DFT results

## intact Si–O bond near the amorphous Al2O3/amorphous SiO2 interface, 0.4 Å into the amorphous Al2O3 from interface 1, total charge 0, reaction: Si-O + HF → Si-F + H-O
RPBE results
remark: one path at one site in one model; an end point may not be fully relaxed; not checked against measurements
relative energy of the initial state (zero: separated neutral site and HF gas molecule): 0.09 eV
saddle-point energy relative to the neutral site and HF at infinite separation: 1.85 eV
formation energy of the final state from the neutral site and gas-phase HF: 1.20 eV